First-principles data

1. monoclinic SrRuO<sub>3</sub>(001) surface [No. 11], outermost layer O, subsurface RuO, from the bulk band edges: HSE06 electron affinity 3.32 eV
2. RbGaCr2O8 [C2/m], O vacancy, site 8j at 0.02 0.25 0.33, in equilibrium with the phases into which the crystal would decompose: r2SCAN with HSE06 band edges (remark: further charges may be stable) formation energy with Fermi level in mid gap 1.81 eV
3. Zn<sub>x</sub>Mg<sub>1−x</sub>O (x = 0.933) [No. 186], random-alloy phase: r2SCAN formation energy -1.72 eV per atom
4. hexagonal BN, Mg–Mg defect pair (MgB–MgB): HSE06 (remark: Mg_B–Mg_B(+2) can rearrange into a lower defect; the host may rearrange around Mg_B–Mg_B(+2); Mg_B–Mg_B can rearrange into a lower defect) binding energy (positive if they attract) (Mg_B(+1) + Mg_B(+1) → Mg_B–Mg_B(+2)) 1.95 eV